{"formula": "reaction Sc(Me-amd)Cp2* → Sc(Me-amd)(Cp)* + (Cp)* on Al/Sc-terminated Al3Sc(111) precovered with 6.9 H per nm²", "case": "2.03 nm² cell, Me-amd: N,N'-dimethylacetamidinate", "xc": "harmonic transition-state theory on rev-vdW-DF2", "remark": "this method missed its lab check on clean surfaces' barriers; the search may have missed a lower arrangement of the layer; the barrier may be far too high, as the top wasn't joined to the reactant; no saddle, as the path falls straight to the products; may be too fast, as any rise to the separated fragments isn't counted", "log10(kf/s⁻¹) at 200 °C": 4.2, "log10(kf/s⁻¹) at 300 °C": 5.4, "log10(kf/s⁻¹) at 400 °C": 6.2}